First-principles data

formula & case & theory & remark & result \\
\hline
amorphous multicomponent oxide with In, Ga and Zn cations in a mole ratio of 2:1:1 & O atom (bonded to 1 In and 2 Ga; 3.25 Å from the defect) at an O vacancy (charge 0; the missing O was bonded to 2 In and 1 Ga; nearest metals Ga at 1.6 Å, In at 1.7 Å, In at 2.2 Å, Zn at 3.8 Å and In at 3.9 Å) & r2SCAN & such values missed their lab check; a learned potential made the glass & NQCC C_Q for ¹⁷O 4.54 MHz; quadrupolar asymmetry parameter η$_{Q}$ 0.48 \\
a-InGaZnO$_{4}$ (cooling rate 3 K/ps) & O atom (of a hydroxyl; neighbours Zn at 1.94 Å (which has 5 O), In at 2.41 Å (5 O); H at 0.971 Å; 0.97 Å from the defect) at interstitial H (charge -1; as a hydroxyl; nearest metals Zn at 2.3 Å, Ga at 2.3 Å, In at 2.5 Å, Ga at 2.8 Å and In at 2.8 Å) & HSE06 on r2SCAN geometries & such values missed their lab check; a learned potential made the glass; it may ionize in a larger cell; metals trap two of the electrons, and in HSE06 such forms are almost never as stable as charge +1 & NQCC C_Q for ¹⁷O 5.68 MHz; quadrupolar asymmetry parameter η$_{Q}$ 0.77 \\
amorphous indium zinc oxide with an atomic In:Zn ratio of 1:1 & O atom (bonded to 2 In and 1 Zn; 2.87 Å from the defect) at an O vacancy (charge 0; the missing O was bonded to 4 In; nearest metals In at 1.7 Å, In at 2.2 Å, In at 2.3 Å, In at 2.6 Å and Zn at 3.1 Å) & HSE06 on r2SCAN geometries & such values missed their lab check; a learned potential made the glass; includes a lasting rearrangement of the glass & NQCC C_Q for ¹⁷O 5.12 MHz \\
amorphous multicomponent oxide with In, Ga and Zn cations in a mole ratio of 1:2:1 & O atom (bonded to 2 In, 1 Ga and 1 Zn; to 1 In, 1 Ga and 1 Zn without the defect; 2.58 Å from the defect) at an O vacancy holding two H (charge +2; as one H on metal and a hydroxyl; the missing O was bonded to 2 In, 1 Ga and 1 Zn; nearest metals Zn at 2.0 Å, Ga at 2.1 Å, In at 2.5 Å, In at 2.9 Å and Ga at 3.2 Å) & LAK on r2SCAN geometries & such values missed their lab check; a learned potential made the glass & NQCC C_Q for ¹⁷O 1.72 MHz \\
amorphous In-Ga-Zn oxide (In:Ga:Zn = 3:1:2) & O atom (bonded to 3 In and 1 Zn; 3.65 Å from the defect) at an O vacancy (charge +2; the missing O was bonded to 1 In and 2 Zn; nearest metals Zn at 2.2 Å, In at 2.6 Å, Zn at 2.9 Å, Zn at 3.2 Å and In at 3.2 Å) & HSE06 on r2SCAN geometries & such values missed their lab check; a learned potential made the glass & NQCC C_Q for ¹⁷O 2.70 MHz \\
amorphous multicomponent oxide with In, Ga and Zn cations in a mole ratio of 1:3:2 & O atom (bonded to 1 Ga and 2 Zn; 3.01 Å from the defect) at an O vacancy holding one H (charge -1; as H on metal; the missing O was bonded to 1 In, 1 Ga and 1 Zn; nearest metals Zn at 1.8 Å, In at 2.3 Å, Ga at 2.8 Å, Zn at 3.2 Å and Ga at 3.5 Å) & LAK on r2SCAN geometries & such values missed their lab check; a learned potential made the glass; metals trap two of the electrons, and in HSE06 such forms are almost never as stable as charge +1; includes a lasting rearrangement of the glass & NQCC C_Q for ¹⁷O 4.13 MHz \\
Ga$_{2}$O$_{3}$ in the amorphous phase & O atom (bonded to 3 Ga; 3.27 Å from the defect) (the lower in coupling of 2 such) at interstitial H (charge +1; as a hydroxyl; nearest metals Ga at 2.4 Å, Ga at 2.5 Å, Ga at 2.6 Å, Ga at 2.7 Å and Ga at 3.2 Å) & r2SCAN & such values missed their lab check; a learned potential made the glass & NQCC C_Q for ¹⁷O -2.66 MHz; quadrupolar asymmetry parameter η$_{Q}$ 0.48 \\
amorphous gallium zinc oxide with an atomic Ga:Zn ratio of 5:1 & O atom (bonded to 3 Ga and 1 Zn; to 2 Ga and 1 Zn without the defect; 3.55 Å from the defect) at interstitial H (charge -1; as a hydroxyl; nearest metals Ga at 2.3 Å, Ga at 2.4 Å, Ga at 2.4 Å, Ga at 2.9 Å and Ga at 3.0 Å) & HSE06 on r2SCAN geometries & such values missed their lab check; a learned potential made the glass; metals trap two of the electrons, and in HSE06 such forms are almost never as stable as charge +1 & NQCC C_Q for ¹⁷O 2.35 MHz \\
amorphous indium gallium oxide with an atomic In:Ga ratio of 1:1 & O atom (bonded to 2 In and 1 Ga; 2.77 Å from the defect) at interstitial H (charge -1; as a hydroxyl; nearest metals In at 2.6 Å, In at 2.7 Å, Ga at 2.8 Å, In at 2.8 Å and In at 3.0 Å) & HSE06 on r2SCAN geometries & such values missed their lab check; a learned potential made the glass; the structure isn't a minimum in HSE06; metals trap two of the electrons, and in HSE06 such forms are almost never as stable as charge +1; includes a lasting rearrangement of the glass & NQCC C_Q for ¹⁷O 5.57 MHz \\
amorphous multicomponent oxide with In, Ga and Zn cations in a mole ratio of 1:1:2 & O atom (bonded to 2 In, 1 Ga and 1 Zn; 3.40 Å from the defect) at interstitial H (charge -1; as a hydroxyl; nearest metals Zn at 2.5 Å, In at 2.6 Å, Zn at 2.6 Å, Zn at 2.9 Å and Zn at 3.0 Å) & HSE06 on r2SCAN geometries & such values missed their lab check; a learned potential made the glass; it may ionize in a larger cell; metals trap two of the electrons, and in HSE06 such forms are almost never as stable as charge +1; includes a lasting rearrangement of the glass; the sign means little, as η is near 1 & NQCC C_Q for ¹⁷O 3.44 MHz \\
amorphous multicomponent oxide with In, Ga and Zn cations in a mole ratio of 1:1:4 & O atom (bonded to 1 In and 3 Zn at 1.96 to 2.16 Å), undefected host, quenched structure no. 4 & r2SCAN with semicore states & such values missed their lab check; a learned potential made the glass & NQCC C_Q for ¹⁷O -2.22 MHz \\
amorphous In-Ga-Zn oxide (In:Ga:Zn = 1:3:6) & O atom (bonded to 1 Ga and 3 Zn; 3.28 Å from the defect) at interstitial H (charge -1; as a hydroxyl; nearest metals Ga at 2.3 Å, Zn at 2.4 Å, Zn at 2.7 Å, Zn at 2.8 Å and In at 3.0 Å) & r2SCAN & such values missed their lab check; a learned potential made the glass; metals trap two of the electrons, and in HSE06 such forms are almost never as stable as charge +1 & NQCC C_Q for ¹⁷O -1.45 MHz; quadrupolar asymmetry parameter η$_{Q}$ 0.89 \\
amorphous multicomponent oxide with In, Ga and Zn cations in a mole ratio of 2:2:1 & O atom (of a hydroxyl; neighbours In at 2.22 Å (which has 5 O), In at 2.28 Å (6 O), In at 2.42 Å (5 O); H at 0.973 Å; 0.97 Å from the defect) at interstitial H (charge +1; as a hydroxyl; nearest metals In at 2.6 Å, In at 2.8 Å, In at 2.9 Å, In at 3.0 Å and Ga at 3.1 Å) & r2SCAN & such values missed their lab check; a learned potential made the glass & NQCC C_Q for ¹⁷O -5.66 MHz; quadrupolar asymmetry parameter η$_{Q}$ 0.52 \\
amorphous multicomponent oxide with In, Ga and Zn cations in a mole ratio of 2:3:1 & O atom (bonded to 1 In, 1 Ga and 1 Zn at 1.87 to 2.08 Å), undefected host, quenched structure no. 2 & r2SCAN & such values missed their lab check; a learned potential made the glass & NQCC C_Q for ¹⁷O 5.15 MHz; quadrupolar asymmetry parameter η$_{Q}$ 0.32 \\
amorphous multicomponent oxide with In, Ga and Zn cations in a mole ratio of 10:1:1 & O atom (bonded to 4 In; 3.20 Å from the defect) at interstitial H (charge -1; as H on metal; nearest metals In at 1.8 Å, In at 2.1 Å, In at 2.9 Å, In at 2.9 Å and In at 3.2 Å) & r2SCAN & such values missed their lab check; a learned potential made the glass; usually not the lowest form at this charge & NQCC C_Q for ¹⁷O 2.17 MHz; quadrupolar asymmetry parameter η$_{Q}$ 0.67 \\
amorphous gallium zinc oxide with an atomic Ga:Zn ratio of 1:5 & O atom (bonded to 3 Zn; 1.80 Å from the defect) at interstitial H (charge -1; as a hydroxyl; nearest metals Zn at 2.4 Å, Zn at 2.4 Å, Zn at 2.6 Å, Zn at 2.6 Å and Zn at 3.3 Å) & r2SCAN & such values missed their lab check; a learned potential made the glass; it may ionize in a larger cell; metals trap two of the electrons, and in HSE06 such forms are almost never as stable as charge +1; includes a lasting rearrangement of the glass & NQCC C_Q for ¹⁷O 4.39 MHz; quadrupolar asymmetry parameter η$_{Q}$ 0.18 \\
amorphous multicomponent oxide with In, Ga and Zn cations in a mole ratio of 3:1:1 & O atom (bonded to 4 In; 2.57 Å from the defect) at an O vacancy (charge +2; the missing O was bonded to 4 In; nearest metals In at 2.3 Å, In at 2.4 Å, In at 2.5 Å, In at 2.6 Å and In at 3.6 Å) & HSE06 on r2SCAN geometries & such values missed their lab check; a learned potential made the glass & NQCC C_Q for ¹⁷O -2.32 MHz \\
amorphous In-Ga-Zn oxide (In:Ga:Zn = 5:1:6) & O atom (bonded to 1 In and 3 Zn at 1.94 to 2.08 Å), defect-free, quenched sample 3 & LAK on r2SCAN geometries & such values missed their lab check; a learned potential made the glass & NQCC C_Q for ¹⁷O -1.85 MHz \\